HSE06 gives As on Ga's site next to a vacancy of Ga in zinc-blende GaAs in F-43m (charge -2, spin 1/2, about Cs symmetry, nucleus: As with 2 Ga at 2.47 Å and 1 As at 2.50 Å, 4.36 Å from the atom with the most spin) a C_Q(⁷⁵As) of 164 MHz, a quadrupolar asymmetry parameter η_Q of 0.32, an integrated spin magnetization in the atom's Voronoi volume of 0.116 electrons, a s contribution to the site's PAW-sphere spin magnetisation of -0.001 electrons and an atomic p spin population ρ_p (PAW sphere) of 0.061 electrons.